{"compound": "BaMgAu₂Sn", "space_group": "I4̄m2", "method": "r2SCAN meta-GGA", "density of states at the Fermi level with spin-orbit coupling [per eV per atom]": 0.46}
{"compound": "La₂MgAu₄Sn", "space_group": "P3̄m1", "method": "r2SCAN meta-GGA", "density of states at the Fermi level with spin-orbit coupling [per eV per atom]": 0.77}